Calculated properties

| formula | symmetry | functional | remark | ΔEf [eV atom⁻¹] |
|---|---|---|---|---|
| In2STe2 | Cm | r2SCAN+SOC | doubtful: it includes the strain energy of another functional's geometry | -0.51 |
| Ag3AuCuNi3Sn4 | P2/m | BLYP | - | 0.16 |